Simulation summary

[DFT (r2SCAN)] La7Zr in Fm-3m: average Bader charge of La = 0.15 e, average Bader charge of Zr = -1.07 e
[r2SCAN+rVV10] Na5AtBr4 in C2/m: average Bader charge of Na = 0.87 e, average Bader charge of At = -0.82 e, average Bader charge of Br = -0.88 e
[DFT (r2SCAN)] Sr2MgZn3Ge4 in P-4m2: average Bader charge of Sr = 1.39 e, average Bader charge of Mg = 1.55 e, average Bader charge of Zn = 0.01 e, average Bader charge of Ge = -1.09 e
[DFT (r2SCAN)] Ta5VSb2 in P-4m2: average Bader charge of Ta = 0.32 e, average Bader charge of V = 0.59 e, average Bader charge of Sb = -1.10 e
[DFT (r2SCAN)] TiRuRh6 in P4/mmm: average Bader charge of Ti = 1.55 e, average Bader charge of Ru = 0.26 e, average Bader charge of Rh = -0.30 e
[DFT (r2SCAN)] Sr2Pd5Ge3 in Ibam: average Bader charge of Sr = 1.44 e, average Bader charge of Pd = -0.62 e, average Bader charge of Ge = 0.08 e
[DFT (r2SCAN)] LaRu2Ga2 in I4/mmm: average Bader charge of La = 1.56 e, average Bader charge of Ru = -0.89 e, average Bader charge of Ga = 0.11 e
[DFT (r2SCAN)] La2O2ICl in P4mm: average Bader charge of La = 2.10 e, average Bader charge of O = -1.35 e, average Bader charge of I = -0.71 e, average Bader charge of Cl = -0.80 e
[DFT (r2SCAN)] Fe6IrPt5 in Immm: average Bader charge of Fe = 0.82 e, average Bader charge of Ir = -0.76 e, average Bader charge of Pt = -0.83 e
[DFT (r2SCAN)] VNi2Ir in I-4m2: average Bader charge of V = 1.27 e, average Bader charge of Ni = -0.13 e, average Bader charge of Ir = -1.02 e
[DFT (r2SCAN)] SrNiPdGe2 in I-4m2: average Bader charge of Sr = 1.40 e, average Bader charge of Ni = -0.22 e, average Bader charge of Pd = -0.66 e, average Bader charge of Ge = -0.27 e
[DFT (r2SCAN)] TiCoRhIr in Pmmm: average Bader charge of Ti = 1.56 e, average Bader charge of Co = 0.14 e, average Bader charge of Rh = -0.67 e, average Bader charge of Ir = -1.03 e